Task: estimate the GFN1-xTB (tight binding) result for TaNbW12 (space group Cmmm, orthorhombic).
Answer: volume 17 Å³/atom